Computed values

At the DFT-LDA level, orthorhombic Zr2VN3 (Immm, #71) (+0.5% [100] uniaxial strain) shows a magnetic moment of 0.19 μB/atom.
At the DFT-LDA level, monoclinic Mn3Pd4 (C2/m, #12) (remark: not the ground state) shows a magnetic moment of 1.86 μB/atom.
According to MN15-L, cubic Heusler Mn3Ge has a magnetic moment of 2.41 μB/atom. Experiment gives Mn3Ge (D0_22, I4/mmm) a saturation moment per atom of 0.23 μB (298 K, composition Mn3.4Ge).
At the DFT-LDA level, VPt3 (P63/mmc) shows a magnetic moment of 0.00 μB/atom. In experiments on VPt3 (Cu3Au type, Pm-3m), the saturation moment per atom is 0.0253 μB (atomically ordered).